Computed values

At the HSE06 hybrid DFT level, tetragonal Au3Mg (I4/mmm) shows a calculated band gap E_g of 0.00 eV.